Calculations on a free-standing ZrO2 slab (parent phase: cubic Fm-3m, orientation: (110), cation layers: 5) (adsorbates: none, symmetry: constrained) with LDA on r2SCAN+rVV10 geometries (remark: not checked against measurements; keeps its phase only while its symmetry is held) yield a specific surface energy (mean of both faces) of 1.75 J/m^2, a relative energy ΔE referenced to monoclinic P21/c bulk of 891.1 meV per cation and an absolute vacuum-level difference between the two surfaces of 0.00 eV.
Calculations on a free-standing (110) film of 6 cation layers cut from tetragonal (P42/nmc) HfO2 (indexed on a 3.6 × 3.6 × 5.2 Å cell, with 1 × (O added as a peroxide) on each face per 26 Å² cell) with PBEsol on r2SCAN+rVV10 geometries (remark: not checked against measurements; it may have no barrier to the lower form; only metastable) yield a specific surface energy (mean of both faces, relative to the crystal and free O2 at 0 K) of 1.77 J/m^2, an E_rel w.r.t. monoclinic P21/c bulk and O2(g) at 0 K of 612.8 meV per cation and an absolute vacuum-level difference between the two surfaces of 0.00 eV.